Compound, Case, Functional, Remark, Result
one Cs atom on free-standing monolayer 1H-NbS2 with one S vacancy in the upper face, -, r²SCAN+rVV10 on rev-vdW-DF2 geometries, "this method missed its lab check; noisy, as this method makes the sheet falsely magnetic; a site away from the opening is lower", "binding energy (at its deepest site, against the free atom, positive if bound) 3.82 eV; energy relative to an adatom on the pristine sheet (at its deepest site) 0.04 eV"
decomposition of adsorbed Ta(NH)F₂ to adsorbed TaNF₂ and adsorbed H on the nitrogen-terminated (101̄1) face of ε-TaN, -, rev-vdW-DF2, this method puts whole depositions too far uphill, reaction energy (each species adsorbed separately) -0.87 eV
CH_ad → Cad + H_ad on the (101̄1) surface of Ru, -, optB88-vdW//rev-vdW-DF2, not checked against measurements, reaction energy (each species adsorbed separately) -0.03 eV
interstitial hydrogen in amorphous indium gallium zinc oxide (In:Ga:Zn = 1:3:6), "mean over 8 sites with 3 Zn around the hydroxyl's O, Fermi level at the conduction band minimum, against ½H2", HSE06, a learned potential made the glass; not checked against measurements, formation energy (charge +1) -0.55 eV
otherwise clean (101̄0)-oriented GaN surface, "reaction CH3* + H* → CH2* + H2(g) (elimination from an adsorbed fragment; the group's H leaves with the other site's H) at two bonded surface atoms (Ga-CH3 and N-H), 1.32 nm² surface cell", ωB97M-V//r²SCAN+rVV10, not checked against measurements, activation barrier 5.00 eV
w-AlN:Y with Y at 8.33% of cation sites, "(0001) film, in-plane biaxial strain -1%, a single quasi-random Al₄₄Y₄N₄₈ configuration", LDA, not checked against measurements, static permittivity perpendicular to c (at fixed strain) 8.65; static permittivity along c (at fixed strain) 10.41
CH₂CHCHCCH₂ adsorbed on the Mo(111) surface, -, detailed balance with unit sticking on rev-vdW-DF2, this method missed its lab check on binding energies, log10 of the desorption rate constant in s⁻¹ (200 °C) -20.0; log10 of the desorption rate constant in s⁻¹ (300 °C) -13.2; log10 of the desorption rate constant in s⁻¹ (400 °C) -8.5
the product complex of the gas-phase reaction CoCp2 + SiH(NH2)3 → CoHCp + Si(NH2)3(cyclo[CHCHCHCHCH]), doublet; second reactant: a molecular model of a hydride on nitride; surface modeled: silicon nitride, ωB97X-D3(BJ), -, Co-C distance (bond that the reaction breaks) 3.37 Å; Co-C Mayer bond order (bond that the reaction breaks) 0.00; Si-H distance (bond that the reaction breaks) 3.05 Å; Si-H Mayer bond order (bond that the reaction breaks) 0.00; Co-H distance (bond that the reaction forms) 1.51 Å; Co-H Mayer bond order (bond that the reaction forms) 0.89
Σ3 (112)[11̄0] symmetric tilt CSL boundary in CsCl-type IrAl with Al substituted by Ru, 1 solute atom per 0.88 nm², PBEsol, not checked against measurements, segregation energy from a substitutional site in bulk IrAl (negative if bound) (most stable site) -1.15 eV
anatase TiO₂, Be at the Ti position (Be_Ti), DD-RSH-CAM, -, transition level above valence band (+4/+1) 1.92 eV; transition level below conduction band (+4/+1) 2.74 eV
gas-phase reaction SiH3(NHMe) → SiH3 + NHMe, -, ωB97M(2)//PBE0-D3(BJ), not checked against measurements, bond dissociation enthalpy at 298 K 404.7 kJ/mol
"bare, unpassivated (001) surface of the monoclinic polymorph of HfO₂", surface O atom (bonded to 4 Hf; 2.6 Å below the surface's top heavy atom; one of 4 alike), r²SCAN ΔSCF on r²SCAN+rVV10 geometries, "its lab check passed, but had no case like this; the surface is metastable, as it has a lower form", "core-level O 1s binding energy (from the vacuum level, calibrated to one measured line) 536.13 eV; core-level O 1s binding-energy shift (relative to the substrate's own line) 0.08 eV; initial-state part of the O 1s shift (relative to the substrate's own line) 0.03 eV; final-state (screening) part of the O 1s shift (relative to the substrate's own line) 0.05 eV"
polar Pca2₁ Hf₀.₅Zr₀.₅O₂ containing Mg on 6.25% of cation sites together with compensating O-site vacancies on 3.12% of O sites, "zero stress, single Hf₁₅Zr₁₅Mg₂O₆₂ SQS, single domain, axis 1 ∥ long axis, axis 3 ∥ P (fluorite reference)", r²SCAN+rVV10, not checked against measurements, elastic constant C11 354 GPa; elastic constant C22 385 GPa; elastic constant C33 395 GPa; elastic constant C23 132 GPa; elastic constant C13 109 GPa; elastic constant C12 142 GPa
a-InGaZnO₄ at a low density of 4.75 g/cm³, "In atom (neighbours O at 2.05, 2.12, 2.16 and 2.24 Å; nearest metal Ga at 2.98 Å; 1.83 Å from the defect) with the most spin in its sphere at an O vacancy (charge +1; the missing O was bonded to 3 In; nearest metals In at 1.8 Å, In at 2.0 Å, In at 2.2 Å, Zn at 3.2 Å and Zn at 3.4 Å)", r2SCAN, a learned potential made the glass; this form is never the stable one in HSE06, net s spin on the atom (in its PAW sphere) 0.078 electrons; net p spin on the atom (in its PAW sphere) 0.076 electrons; net d spin on the atom (in its PAW sphere) 0.006 electrons
gaseous SnMe3(O2CH), name: (formato)trimethyltin, ωB97M-V//ωB97X-D3(BJ), -, C 2p share of the orbital emptied by vertical ionization 50 %; O 2p share of the orbital emptied by vertical ionization 28 %; Sn 5p share of the orbital emptied by vertical ionization 10 %; H 1s share of the orbital emptied by vertical ionization 7 %; root-mean-square radius of the orbital emptied by vertical ionization 2.4 Å
unsupported 6-cation-layer (010) slab cleaved from ferroelectric o-Hf₀.₅Zr₀.₅O₂ (Pca21), "polar along c, Hf and Zr ordered in alternate layers, after adsorption of 2 HF on each face of the 27 Å² cell", r²SCAN on r²SCAN+rVV10 geometries, not checked against measurements, "surface energy (mean of both faces, relative to the crystal and free HF at 0 K) -0.95 J/m²; energy relative to the bulk monoclinic (P21/c) phase and free HF at 0 K -208.1 meV per cation; energy of the crystal that it was cut from relative to the bulk monoclinic (P21/c) phase 54.6 meV per cation; energy change from the bare film (per HF taken up, negative if favorable) -2.414 eV"